Computed values

At the r2SCAN level, CuSn (space group Pnma, #62) shows a calculated band gap of 0.0 eV. At the r2SCAN+U+rVV10 level, CsHgVBr6 (space group C2, #5) shows a calculated band gap of 1.4 eV. At the HSE06 level, VW3(PO4)6 (space group P1, #1) shows a calculated band gap of 1.5 eV. At the r2SCAN+rVV10 level, SrLaPS (space group R3m, #160) shows a calculated band gap of 1.2 eV. At the HSE06 level, Cs3TlV2Cl9 (space group C2/m, #12) shows a calculated band gap of 0.8 eV. At the r2SCAN level, Ti3PtGa2 (space group P4/mmm, #123) shows a calculated band gap of 0.0 eV. At the r2SCAN level, Nb3Al3N (space group Fd-3m, #227) shows a calculated band gap of 0.0 eV. At the HSE06 level, ruarsite (RuAsS) shows a calculated band gap of 1.6 eV. In experiments on it, the optical gap is 1.2 eV (arsenopyrite type, 298 K, approximate, diffuse reflectance). At the HSE06 level, C8H5BrN2S (space group P-1, #2) shows a calculated band gap of 3.3 eV. According to HSE06, Tl3Sc2CrTe6 (space group C2/m) has a calculated band gap of 0.0 eV. According to r2SCAN, HfTiNbRh (space group P4mm, #99) has a calculated band gap of 0.0 eV. According to HSE06, Ti2Se (space group C2/m) has a calculated band gap of 0.0 eV. At the r2SCAN level, Ra6EuCl2F12 (space group P-6) shows a calculated band gap of 1.0 eV. According to HSE06, K2SnSeS (space group P21/m) has a calculated band gap of 1.9 eV. At the r2SCAN level, CuScZrSe4 (space group Imma, #74) shows a calculated band gap of 0.0 eV. According to HSE06, RaSb2F12 (space group C2) has a calculated band gap of 7.5 eV. According to HSE06, Ag2SbAsS4 (space group Imma, #74) has a calculated band gap of 0.3 eV. According to r2SCAN, NiPt (space group Cm, #8) has a calculated band gap of 0.0 eV. Experimentally, Pt0.5Ni0.5 (alloy, disordered fcc, Fm-3m) has a band gap of 0 eV (a metal, no gap). At the r2SCAN+U level, HgNp(PO4)2 (space group C2/m, #12) shows a calculated band gap of 2.4 eV. At the r2SCAN level, Ac(SeO3)Cl (space group Pnma) shows a calculated band gap of 5.2 eV. At the r2SCAN level, CaY2Ga9 (space group P4/mmm, #123) shows a calculated band gap of 0.0 eV. According to GW (G0W0 from r2SCAN), double perovskite Ba2InNbO6 has a calculated band gap of 5.5 eV. According to HSE06, TlCoInCl6 (space group C2, #5) has a calculated band gap of 3.8 eV. According to HSE06, KVO2(IO3)2·H2O (space group P2_12_12_1, #19) has a calculated band gap of 4.5 eV.